freestanding (010)-oriented nonpolar Pbcn HfO2 thin film with a thickness of 2 cation layers, clean slab, indexed to a 4.9 × 5.7 × 5.2 Å bulk cell
functional: r²SCAN+rVV10
remark: the same calculation in HSE06 missed its lab check; the k-mesh can miss a band edge
ionisation energy (from the bulk band edge, mean of both faces): 7.87 eV

slab model of the orthorhombic Pca21 ZrO2 (001) surface (free-standing, 6 cation layers), bulk polarization along c, 1×2 supercell, OH⁻ on the positive termination and H⁺ on the negative one, each at a coverage of 1 per 53 Å² cell
functional: HSE06 on r²SCAN+rVV10 geometries
remark: this method missed its lab check; sensitive to the arrangement of H; the k-mesh can miss a band edge
ionisation energy (from the bulk band edge, polarization's positive face): 9.05 eV
ionisation energy (from the bulk band edge, polarization's negative face): 7.75 eV